Simulation summary

compound & space group & case & lab value & method & remark & formation energy per atom [eV per atom] \\
\hline
Sn5S2SeTe2 & I4mm & - & - & GGA-PBE & - & -0.32 \\
orthorhombic Pb3S2Se & Cmcm & - & - & PET-OMAD-S (machine-learned potential) & - & -0.54 \\
zinc-blende niobium mononitride & F-43m & - & NbN (phase not stated): formation enthalpy = -56.2 kcal/mol (298 K) & GGA-PBEsol & - & -0.87 \\
trigonal InPN2 & P3m1 & - & - & GGA-PBEsol & - & 0.21 \\
HfTaC2 & R-3m & - & - & LDA & doubtful: it includes the strain energy of another functional's geometry & -0.94 \\
cubic lanthanum titanium trioxide & - & - & - & GGA-PBE & - & -3.20 \\
trigonal cadmium germanium nitride & P3m1 & - & - & SevenNet-l3i5 (machine-learned potential) & - & 0.29 \\
K3Sr & Pm-3m & - & - & MACE-MPA-0 (machine-learned potential) & - & 0.10 \\
Cu2Al3 & P-3m1 & - & - & SevenNet-0 (machine-learned potential) & - & -0.18 \\
trigonal ZrSiC2 & P3m1 & - & - & GGA-PBEsol & - & -0.04 \\
TiReS3Se & P3m1 & - & - & LDA & doubtful: it includes the strain energy of another functional's geometry & -0.96 \\
NaHTeO4 & P21/c & - & - & SCAN & doubtful: it includes the strain energy of another functional's geometry & -1.22 \\
TaMoC2 & R-3m & - & - & AM05 & doubtful: it includes the strain energy of another functional's geometry & -0.31 \\
orthorhombic CoZrSi2 & Pmn21 & - & - & PET-OMat-S (machine-learned potential) & - & -0.64 \\
ScTaFe4 & P-6m2 & spins ferromagnetic & - & GGA-PBE & doubtful: it includes the strain energy of another functional's geometry & -0.20 \\
trigonal ScBAs2 & P3m1 & - & - & LDA & - & -0.09 \\
orthorhombic AgNb & Cmme & - & - & SevenNet-l3i5 (machine-learned potential) & - & 0.08 \\
rhombohedral Hf3Sc2C4O & R3m & - & - & GGA-PBEsol & - & -1.29 \\
monoclinic ZnMg5 & P2/m & - & - & revPBE+D3(BJ) & doubtful: it includes the strain energy of another functional's geometry & 0.00 \\
tetragonal OsCaO3 & I4/mcm & - & - & SevenNet-l3i5 (machine-learned potential) & - & -1.69 \\
rhombohedral RhMo & R-3m & - & - & GGA-PBEsol & - & -0.04 \\
Zr3Ge3N8 & R-3m & - & - & r²SCAN & - & -0.73 \\
tetragonal SnCdO2 & P4mm & - & - & PBE+D3(BJ) & - & -1.01 \\
tetragonal Ni5MnIrFe7 & P4mm & - & - & r²SCAN & doubtful: it includes the strain energy of another functional's geometry & 0.01 \\
PtNiCu2Al4 & Pmmm & - & - & MACE-MPA-0 (machine-learned potential) & doubtful: it relaxed to a cell whose proportions differ from the given one's by over 8% & -0.50 \\
tetragonal ZnSnSSe & P4/mmm & - & - & r²SCAN & - & -0.41 \\
wurtzite ZnS & P63mc & started as wurtzite & ZnS (sphalerite, F-43m): formation enthalpy = -205.98 kJ/mol (298.15 K) & r2SCAN+D4 & - & -1.04 \\
tetragonal ZnPdAu3Co3 & P4mm & - & - & GGA-PBEsol & - & 0.09 \\
Fe4O5 & Cmcm & - & - & GGA-PBEsol & - & -1.10 \\
tetragonal AlScBi2O6 & P4/mmm & - & - & r²SCAN & - & -2.20 \\
cubic SnTiCa2O6 & Fm-3m & - & - & GGA-PBE & doubtful: it includes the strain energy of another functional's geometry & -2.59 \\
orthorhombic BiPbMnBa & Imm2 & - & - & GGA-PBE & - & -0.22 \\